HSE06 run on wurtzite ZnO, V_Zn–Cu_Zn, charge 0, spin 3/2, about C1 symmetry, nucleus: Zn with 4 O at 1.94 to 2.01 Å, 3.18 Å from the atom with the most spin (remark: sensitive to the k-mesh) finished: quadrupole coupling eQVzz/h of ⁶⁷Zn = 16.5 MHz, field-gradient asymmetry η = 0.22, net spin on the atom (in its Voronoi cell) = 0.009 electrons, net s spin on the atom (in its PAW sphere) = -0.005 electrons, net p spin on the atom (in its PAW sphere) = -0.005 electrons, net d spin on the atom (in its PAW sphere) = 0.020 electrons
PBEsol on HSE06 geometries run on InGaZnO4 (space group P2/m), V_Zn–N_O, Ga and Zn ordered in rows, charge -2, spin 1/2, on the O site with 2 Ga and 2 Zn at a mean 2.03 Å, about Cs symmetry, nucleus: Zn with 1 N at 1.95 Å and 4 O at 2.00 to 2.15 Å, 1.95 Å from the atom with the most spin finished: quadrupole coupling eQVzz/h of ⁶⁷Zn = -16.9 MHz, net spin on the atom (in its Voronoi cell) = 0.009 electrons